Calculated properties

[LDA] CsSrBi (space group P4/nmm), (100) surface, 11.4 Å film: calculated bandgap energy = 0.51 eV
[N12-SX] Mg2AgF5 (space group Cmcm): calculated bandgap energy = 4.08 eV
[LDA] Ni2AgIn2, (0001) film, about 10 Å thick (on the ordered crystal's own axes), with Al for the outermost In: calculated bandgap energy = 0.00 eV
[HSE06] La4YGa5 (space group P4/mmm), (101) surface, 10.8 Å film: calculated bandgap energy = 0.00 eV
[HSE06] Ta5Nb2Co6 (space group R-3m): calculated bandgap energy = 0.00 eV
[rVV10] In3BiSb2S6 (space group Cm): calculated bandgap energy = 0.52 eV
[HSE12] Ni₅PdMn₄ (space group Pmmm) (remark: doubtful: it relaxed to a cell whose proportions differ from the given one's by over 8%): calculated bandgap energy = 0.00 eV
[HSE06] PdSrF₆ (112̄0) (space group R3̄m), 14.5 Å film: calculated bandgap energy = 4.13 eV
[HSE06] SrGeV₂O₈ (100) (space group C2/m), 8.4 Å film: calculated bandgap energy = 2.44 eV
[PBEsol] InAlTe2 (space group R3m), (11-20) surface, 10.1 Å film: calculated bandgap energy = 0.25 eV
[PBEsol] Pt₃GeBi₅ (101̄0) (space group P31m), 22.7 Å film: calculated bandgap energy = 0.00 eV
[HSE06] Co₂Mo, film, in (001) orientation,, about 8 Å thick ({0001} on the underlying hexagonal axes), with Ni for the outermost Co: calculated bandgap energy = 0.00 eV